compound; case; functional; remark; result
OSiO* → SiO* + O* on Al/Rh-terminated RhAl(110); -; rev-vdW-DF2; -; "transition-state O–Si bond length for the bond being broken 2.37 Å; rigid-slab imaginary frequency at the first-order saddle point, given as a positive number 163 cm^-1; net atomic Bader charges summed over the adsorbate in the transition state -1.70 e; ΔZPE‡ (forward) -0.05 eV"
the reaction SiH2OC(CF3)(CHC(CF3)(O))* → hfac* + SiH2* on Cu(111); hfac: hexafluoroacetylacetonate; rev-vdW-DF2; -; "transition-state O–Si bond length for the bond being broken 2.69 Å; rigid-slab imaginary frequency at the first-order saddle point, given as a positive number 32 cm^-1; net atomic Bader charges summed over the adsorbate in the transition state -0.57 e; ΔZPE‡ (forward) -0.05 eV"
SiO* dissociation to O* + Si* over Si-terminated Mo₃Si(110); -; rev-vdW-DF2; -; "transition-state O–Si bond length for the bond being broken 2.29 Å; rigid-slab imaginary frequency at the first-order saddle point, given as a positive number 148 cm^-1; net atomic Bader charges summed over the adsorbate in the transition state -1.31 e; ΔZPE‡ (forward) -0.03 eV"
dissociation of adsorbed SiHOC(CH₃)(CHC(CH₃)(O)) into acac* and SiH* on Ir(211); acac: acetylacetonate; rev-vdW-DF2; -; "transition-state O–Si bond length for the bond being broken 2.16 Å; rigid-slab imaginary frequency at the first-order saddle point, given as a positive number 196 cm^-1; net atomic Bader charges summed over the adsorbate in the transition state 0.44 e; ΔZPE‡ (forward) -0.05 eV"
SiOC(CH₃)(CHC(CH₃)(O))_ad → acac_ad + Si_ad on molybdenum (111); acac: acetylacetonate; rev-vdW-DF2; the barrier may be too low, as DFT didn't follow the whole path; "transition-state O–Si bond length for the bond being broken 2.22 Å; rigid-slab imaginary frequency at the first-order saddle point, given as a positive number 53 cm^-1; net atomic Bader charges summed over the adsorbate in the transition state -1.32 e; ΔZPE‡ (forward) -0.03 eV"
*SiH₂OCH₃ decomposition to *CH₃O + *SiH₂ over the Si-terminated (021) facet of ZrSi₂ (lattice constants c < a < b); -; rev-vdW-DF2; -; "transition-state O–Si bond length for the bond being broken 2.30 Å; rigid-slab imaginary frequency at the first-order saddle point, given as a positive number 133 cm^-1; net atomic Bader charges summed over the adsorbate in the transition state -0.92 e; ΔZPE‡ (forward) -0.04 eV"
reaction SiOCH(CH2N(CH3)2)(CH3)* → dmap* + Si* on Ni-terminated δ-Ni2Si(100) (axes b < a < c); dmap: 1-dimethylamino-2-propoxide; rev-vdW-DF2; the saddle has no imaginary mode on a rigid slab; "transition-state O–Si bond length for the bond being broken 2.08 Å; net atomic Bader charges summed over the adsorbate in the transition state -0.18 e; ΔZPE‡ (forward) -0.03 eV"
the reaction SiH3OC(CH3)(CHC(CH3)(O))* → acac* + SiH3* on Si-terminated CoSi2(111); acac: acetylacetonate; rev-vdW-DF2; -; "transition-state O–Si bond length for the bond being broken 2.21 Å; rigid-slab imaginary frequency at the first-order saddle point, given as a positive number 192 cm^-1; net atomic Bader charges summed over the adsorbate in the transition state -0.46 e; ΔZPE‡ (forward) -0.04 eV"
hfac loss from SiOC(CF₃)(CHC(CF₃)(O))* to give Si* and hfac* on Ru(0001); hfac: hexafluoroacetylacetonate; rev-vdW-DF2; -; "transition-state O–Si bond length for the bond being broken 2.74 Å; rigid-slab imaginary frequency at the first-order saddle point, given as a positive number 67 cm^-1; net atomic Bader charges summed over the adsorbate in the transition state -0.82 e; ΔZPE‡ (forward) -0.02 eV"
OSiO* → SiO* + O* on Al/Co-terminated CoAl(110); -; rev-vdW-DF2; -; "transition-state O–Si bond length for the bond being broken 2.87 Å; rigid-slab imaginary frequency at the first-order saddle point, given as a positive number 32 cm^-1; net atomic Bader charges summed over the adsorbate in the transition state -1.98 e; ΔZPE‡ (forward) -0.05 eV"
*SiH₂OCH₃ → *CH₃O + *SiH₂ on the Si-terminated (10-12) facet of NbSi₂; -; rev-vdW-DF2; -; "transition-state O–Si bond length for the bond being broken 2.37 Å; rigid-slab imaginary frequency at the first-order saddle point, given as a positive number 115 cm^-1; net atomic Bader charges summed over the adsorbate in the transition state -0.87 e; ΔZPE‡ (forward) -0.03 eV"
OSiO_ads → SiO_ads + O_ads on aluminum-terminated theta-phase CuAl₂(001); -; rev-vdW-DF2; -; "transition-state O–Si bond length for the bond being broken 2.60 Å; rigid-slab imaginary frequency at the first-order saddle point, given as a positive number 38 cm^-1; net atomic Bader charges summed over the adsorbate in the transition state -2.48 e; ΔZPE‡ (forward) -0.03 eV"
acetylacetonate release SiCl₂OC(CH₃)(CHC(CH₃)(O))* → acac* + SiCl₂* on mixed Co/Si-terminated CoSi(100); acac: acetylacetonate; rev-vdW-DF2; -; "transition-state O–Si bond length for the bond being broken 2.38 Å; rigid-slab imaginary frequency at the first-order saddle point, given as a positive number 17 cm^-1; net atomic Bader charges summed over the adsorbate in the transition state -1.32 e; ΔZPE‡ (forward) -0.06 eV"
SiHOC(CH₃)(CHC(CH₃)(O))(a) fragmentation to acac(a) + SiH(a) on (111)-oriented NiSi₂ with a terminating layer of Si; acac: acetylacetonate; rev-vdW-DF2; -; "transition-state O–Si bond length for the bond being broken 2.15 Å; rigid-slab imaginary frequency at the first-order saddle point, given as a positive number 191 cm^-1; net atomic Bader charges summed over the adsorbate in the transition state -1.01 e; ΔZPE‡ (forward) -0.08 eV"
O–Si bond scission of SiO* to O* + Si* over the Al termination of Al₃Ta(110); -; rev-vdW-DF2; -; "transition-state O–Si bond length for the bond being broken 2.22 Å; rigid-slab imaginary frequency at the first-order saddle point, given as a positive number 132 cm^-1; net atomic Bader charges summed over the adsorbate in the transition state -2.15 e; ΔZPE‡ (forward) -0.01 eV"
elementary step SiOCH₃* → CH₃O* + Si* on the Si-terminated (10-12) surface of TaSi₂; -; rev-vdW-DF2; -; "transition-state O–Si bond length for the bond being broken 1.82 Å; rigid-slab imaginary frequency at the first-order saddle point, given as a positive number 75 cm^-1; net atomic Bader charges summed over the adsorbate in the transition state -0.54 e; ΔZPE‡ (forward) -0.02 eV"
SiH₂OH(ads) → SiH₂(ads) + OH(ads) on hexagonal MoSi₂(10-11) (Si termination); -; rev-vdW-DF2; -; "transition-state O–Si bond length for the bond being broken 2.37 Å; rigid-slab imaginary frequency at the first-order saddle point, given as a positive number 137 cm^-1; net atomic Bader charges summed over the adsorbate in the transition state -0.60 e; ΔZPE‡ (forward) -0.01 eV"
dissociation of adsorbed SiHOC(CH₃)(CHC(CH₃)(O)) into acac* and SiH* on Co(0001); acac: acetylacetonate; rev-vdW-DF2; -; "transition-state O–Si bond length for the bond being broken 2.27 Å; rigid-slab imaginary frequency at the first-order saddle point, given as a positive number 85 cm^-1; net atomic Bader charges summed over the adsorbate in the transition state -0.68 e; ΔZPE‡ (forward) -0.02 eV"
conversion of the SiCl₂OC(CH₃)(CHC(CH₃)(O)) adsorbate to acetylacetonate and SiCl₂ adspecies at the Ru/Si-terminated (110) surface of the CsCl-type phase of RuSi; acac: acetylacetonate; rev-vdW-DF2; -; "transition-state O–Si bond length for the bond being broken 2.93 Å; rigid-slab imaginary frequency at the first-order saddle point, given as a positive number 30 cm^-1; net atomic Bader charges summed over the adsorbate in the transition state -0.82 e; ΔZPE‡ (forward) -0.02 eV"
SiOC(CH₃)(CHC(CH₃)(O))_ad → acac_ad + Si_ad on nickel (111); acac: acetylacetonate; rev-vdW-DF2; -; "transition-state O–Si bond length for the bond being broken 2.31 Å; rigid-slab imaginary frequency at the first-order saddle point, given as a positive number 127 cm^-1; net atomic Bader charges summed over the adsorbate in the transition state -0.24 e; ΔZPE‡ (forward) -0.03 eV"
dissociation of SiClOC(CH₃)(CHC(CH₃)(O))* into acac* and SiCl* on Si-terminated PtSi(011) (b < a < c setting); acac: acetylacetonate; rev-vdW-DF2; the barrier may be too low, as DFT didn't follow the whole path; "transition-state O–Si bond length for the bond being broken 2.90 Å; rigid-slab imaginary frequency at the first-order saddle point, given as a positive number 51 cm^-1; net atomic Bader charges summed over the adsorbate in the transition state -0.70 e; ΔZPE‡ (forward) -0.05 eV"